Task: estimate the G0W0@ωB97X-D3(BJ)//ωB97X-D3(BJ) result for gaseous Ir(iPr-amd) (name: (N,N'-diisopropylacetamidinato)iridium) (remark: not checked against measurements).
Answer: electron binding energy of occupied level 25, numbered downward from the highest with degenerate levels taken together 26.9 eV and electron binding energy of occupied level 26, numbered downward from the highest with degenerate levels taken together 29.3 eV

Q: What does G0W0@ωB97X-D3(BJ)//ωB97X-D3(BJ) give for gaseous Ir(cod) (name: (1,5-cyclooctadiene)iridium) (remark: not checked against measurements)?
A: The electron binding energy of occupied level 25, numbered downward from the highest with degenerate levels taken together is 24.0 eV and the electron binding energy of occupied level 26, numbered downward from the highest with degenerate levels taken together is 25.6 eV.